| crystal | symmetry | case | theory | remark | result |
|---|---|---|---|---|---|
| Ag7Al3 | No. 6 | - | DFT (r2SCAN) | doubtful | DOS within ~0.4 eV of EF 0.238 states/eV per atom |
| Fe4PdNi5 | No. 47 | - | hybrid DFT (HSE06) | doubtful: it relaxed to a cell whose proportions differ from the given one's by over 8% | DOS within ~0.4 eV of EF 0.347 states/eV per atom; spin polarization near the Fermi level -35.21 %; maximum local spin moment 3.453 Bohr magnetons |
| Pt3Si | C2/m | In substituting for Si, 1 in 8 | DFT (r2SCAN) | - | DOS within ~0.4 eV of EF 0.356 states/eV per atom |
| IrCo14Pt | No. 123 | neutral cobalt vacancy defect (VCo) (site 2 of 5), 32-atom cell | DFT (r2SCAN) | - | DOS within ~0.4 eV of EF 0.832 states/eV per atom; spin polarization near the Fermi level -65.77 %; net magnetic moment of the simulation cell (spin only) 52.83 Bohr magnetons; maximum local spin moment 1.983 Bohr magnetons |